[RPBE at r²SCAN's lattice] 2H-AlN, Ga–N complex (Ga(Al)–N(i)), net charge -3, C1 with pseudo-Cs symmetry: defect bond length d_N-Al (shortest) = 1.795 Å